DFT results

crystal, space group, theory, remark, energy of mixing from MgSi2 and AlSi2 in the R-3m structure [meV/atom]
Mg3AlSi8, R-3m, WC, doubtful: the cell and its end members may not have kept one structure, 6.442